## rhombohedral NiS(11-20) covered by monoclinic NbSe3(001)
r²SCAN+rVV10 results
interface separation energy: 0.43 J/m2
shortest interfacial contact distance: 2.48 angstrom
work function of NbSe3 minus that of NiS: -0.17 eV

## tetragonal InGaAs2(100) [zincblende (110)] covered by tetragonal NbAs(001)
r²SCAN+rVV10 results
remark: this method failed a lab check: work of separation
interface separation energy: 0.74 J/m2

## Cu(001) in contact with Si3N4(10−10) (α-silicon nitride type)
r²SCAN+rVV10 results
remark: this method failed its lab check
work of interfacial separation per unit area: 1.75 J/m2
interfacial work of adhesion (bounded above by 2γ of the metal): 1.75 J/m2
contact angle: 98 deg

## R-3m Bi2Se3(0001) on Fd-3m Si(111)
r²SCAN+rVV10 results
interface separation energy: 1.30 J/m2
interface dipole: 0.95 eV